Computed values

Q: What does HSE06 give for BaUZrO6 (barium uranium zirconium oxide) (space group P-31c)?
A: The calculated band gap is 4.10 eV.

Task: estimate the r²SCAN+U result for Mg2Mn2Ta2O9 (magnesium manganese tantalum oxide) (space group P-3c1).
Answer: elastic constant (C11) 276 GPa, elastic constant (C12) 126 GPa, elastic constant (C13) 97.8 GPa, elastic constant (C33) 262 GPa, elastic constant (C44) 58.0 GPa and elastic constant (C14) -11.6 GPa